First-principles data

Compound & Space group & System & Method & Remark & Result \\
\hline
Mo1 Re1 S2 Te2 & Imm2, no. 44 & ε$_{biax}$ = -1% in the (001) plane & PET-OMAD-S (machine-learned potential) & - & energy relative to the unstrained cell 1.355 meV/atom; mean in-plane stress, positive in tension -1.057 GPa \\
orthorhombic MgGeN2 & Pna21 & -2% biaxial strain in the (001) plane & PET-OMat-S+D3(BJ) (machine-learned potential) & - & energy relative to the unstrained cell 10.31 meV/atom; mean in-plane stress, positive in tension -7.264 GPa \\
Ge1 O6 Si2 & C222, no. 21 & ε$_{biax}$ = +2% in the (100) plane & PET-OMat-S (machine-learned potential) & - & energy relative to the unstrained cell 6.247 meV/atom; mean in-plane stress, positive in tension 3.384 GPa \\
tetragonal perovskite KNbO$_{3}$ & - & ε$_{biax}$ = -1.6% in the (001) plane & PET-OMat-S (machine-learned potential) & - & energy relative to the unstrained cell 3.683 meV/atom; mean in-plane stress, positive in tension -0.518 GPa \\
Co6 Ge6 Ti1 & P6/mmm, no. 191 & ε$_{biax}$ = -3% in the (0001) plane & MACE-MPA-0 (machine-learned potential) & - & energy relative to the unstrained cell 29.14 meV/atom; mean in-plane stress, positive in tension -12.44 GPa \\
Te8 V1 Zr1 & P422, no. 89 & -0.5% strain applied along the [110] axis & PET-OMat-S (machine-learned potential) & - & energy relative to the unstrained cell 0.129 meV/atom; uniaxial stress, positive in tension -0.279 GPa \\
Ga6SbAs5 & P3m1 & +4.5% biaxial strain in the (11-20) plane & PBEsol & - & energy relative to the unstrained cell 38.91 meV/atom; mean in-plane stress, positive in tension 5.524 GPa \\
As1 Nb2 P3 Ta2 & Pmm2, no. 25 & +2.4% strain applied along the [100] axis & r²SCAN & - & energy relative to the unstrained cell 7.282 meV/atom; uniaxial stress, positive in tension 6.017 GPa \\
H2 O1 Sn2 & C2/m, no. 12 & ε$_{biax}$ = -0.75% in the (010) plane & LDA & - & energy relative to the unstrained cell 0.449 meV/atom; mean in-plane stress, positive in tension -0.637 GPa \\
hcp Co & - & ε$_{biax}$ = -0.8% in the (0001) plane & PET-OMat-S (machine-learned potential) & - & energy relative to the unstrained cell 1.587 meV/atom; mean in-plane stress, positive in tension -2.944 GPa \\
C1 Li1 & Immm, no. 71 & ε$_{biax}$ = +3% in the (001) plane & PBEsol & - & energy relative to the unstrained cell 6.556 meV/atom; mean in-plane stress, positive in tension 3.442 GPa \\
As3 N1 Si3 & P6$_{3}$/m, no. 176 & ε$_{biax}$ = +3% in the (0001) plane & PBEsol & - & energy relative to the unstrained cell 13.25 meV/atom; mean in-plane stress, positive in tension 3.595 GPa \\
A15 Nb$_{3}$Sb & - & (001)-plane biaxial strain: -3.6%, cell clamped out of plane & AM05 & - & energy relative to the unstrained cell 76.18 meV/atom; mean in-plane stress, positive in tension -20.41 GPa \\
Ge2 Ni1 Pd1 & Pmn2$_{1}$, no. 31 & ε$_{biax}$ = -2.4% in the (001) plane & PET-OMat-S (machine-learned potential) & - & energy relative to the unstrained cell 9.078 meV/atom; mean in-plane stress, positive in tension -4.065 GPa \\
wurtzite ZnSe & P6$_{3}$mc, no. 186 & under uniaxial strain of +1.6% in the [0001] direction, other dimensions fixed & PBE & - & energy relative to the unstrained cell 1.893 meV/atom; uniaxial stress, positive in tension 1.727 GPa \\
AuCuSn2 & R3 & +2% biaxial strain in the (0001) plane & PET-OMAD-S (machine-learned potential) & - & energy relative to the unstrained cell 6.639 meV/atom; mean in-plane stress, positive in tension 2.590 GPa \\
Hg2Zn2SeTe3 & Pm & +1% biaxial strain in the (001) plane & PET-OMAD-S (machine-learned potential) & - & energy relative to the unstrained cell 1.494 meV/atom; mean in-plane stress, positive in tension 0.801 GPa \\
Bi4 S3 Te3 & - & free-standing 2D crystal, uniaxial strain of +3% in the sheet plane, transverse to the shortest primitive vector & PET-OMAD-S (machine-learned potential) & - & energy relative to the unstrained cell 3.771 meV/atom; uniaxial stress, positive in tension 1.339 N/m \\
wurtzite AlSb & P63mc & +1.5% shear strain between [11-20] and [0001] & SevenNet-0 (machine-learned potential) & - & energy relative to the unstrained cell 0.344 meV/atom; shear stress 0.243 GPa \\
Al1 Ga2 In1 O6 & P$\bar{3}$m1, no. 164 & ε$_{biax}$ = -0.5% in the (0001) plane & PET-MAD-S 1.6 (machine-learned potential) & - & energy relative to the unstrained cell 0.746 meV/atom; mean in-plane stress, positive in tension -2.288 GPa \\
Ge2 Hf1 O8 Zr1 & I$\bar{4}$, no. 82 & ε$_{biax}$ = +1% in the (100) plane & PBE & - & energy relative to the unstrained cell 2.065 meV/atom; mean in-plane stress, positive in tension 3.376 GPa \\
N2 Ti1 W1 & P$\bar{6}$m2, no. 187 & ε$_{biax}$ = +2% in the (0001) plane & SevenNet-l3i5 (machine-learned potential) & doubtful: it relaxed to a cell whose proportions differ from the given one's by over 8% & energy relative to the unstrained cell 11.64 meV/atom; mean in-plane stress, positive in tension 9.654 GPa \\
HfN & P63/mmc & +1.5% biaxial strain in the (0001) plane & PET-MAD-S 1.6 (machine-learned potential) & - & energy relative to the unstrained cell 7.322 meV/atom; mean in-plane stress, positive in tension 6.787 GPa \\
zinc-blende CdS & F-43m & +3% uniaxial strain along [001], other dimensions held & PBEsol & - & energy relative to the unstrained cell 4.349 meV/atom; uniaxial stress, positive in tension 2.176 GPa \\